At the r2SCAN meta-GGA level, AgAu3In3Sb2 [I-4m2] (-3% biaxial strain in the (110) plane, other dimensions held) shows a mean distance to the closest neighbouring atom of 2.765 Å, a shortest Sb–neighbor distance in the first coordination shell of 2.787 Å and a longest center-to-vertex distance in the Sb coordination polyhedron of 3.345 Å.
At the DFT (PBEsol) level, ScHf2Fe9 [R-3m] (-4.5% uniaxial strain along [0001], other dimensions held) shows a mean distance to the closest neighbouring atom of 2.421 Å, a shortest Hf–neighbor distance in the first coordination shell of 2.719 Å and a longest center-to-vertex distance in the Hf coordination polyhedron of 3.146 Å.